1. amorphous InGaZnO4 (a-InGaZnO4), O atom (neighbours Zn at 1.94 Å (which has 4 O), In at 2.14 Å (5 O), In at 2.14 Å (5 O), In at 2.34 Å (7 O)), defect-free, quenched sample 7, 1 eV broadening, energy scale calibrated to ZnO's measured peak: r²SCAN with a full core hole (remark: not checked against measurements; a learned potential made the glass) O K-edge absorption cross section at the 1st of 2 peaks 0.92 Mb, O K-edge XAS intensity at the top of peak 2 of 2 (as a cross section) 0.84 Mb